First-principles data

## monoclinic Ti13Mn5Cu6O4 in C2/m
DFT (r2SCAN) results
density: 6.12 g/cm³
energy above competing phases: 17 meV/atom
cohesive energy: 4.92 eV/atom
states at Fermi level: 0.59 per eV per atom

## monoclinic U2TiC2 in C2/m
DFT (r2SCAN) results
density: 13.38 g/cm³
energy above competing phases: 71 meV/atom
states at Fermi level: 0.86 per eV per atom

## monoclinic NbWO5 in P2/m
r2SCAN+U results
density: 6.21 g/cm³
states at Fermi level: 0.093 per eV per atom

## cubic LiPd4Be3 in Im-3m
DFT (r2SCAN) results
density: 8.44 g/cm³
cohesive energy: 4.25 eV/atom
states at Fermi level: 0.146 per eV per atom

## CoPt2Te4 in P3m1
r2SCAN+rVV10 results
density: 9.87 g/cm³
energy above competing phases: 15 meV/atom
cohesive energy: 4.24 eV/atom
states at Fermi level: 0.48 per eV per atom

## orthorhombic VSiAs in Pnma
r2SCAN+rVV10 results
density: 6.03 g/cm³
cohesive energy: 4.71 eV/atom
states at Fermi level: 0.148 per eV per atom

## orthorhombic Hf2TaC2N in Immm
DFT (r2SCAN) results
density: 13.60 g/cm³
energy above competing phases: 64 meV/atom
cohesive energy: 8.01 eV/atom
states at Fermi level: 0.24 per eV per atom

## monoclinic LaScC2 in C2/m
r2SCAN+rVV10 results
density: 5.03 g/cm³
energy above competing phases: 86 meV/atom
cohesive energy: 6.35 eV/atom
states at Fermi level: 0.18 per eV per atom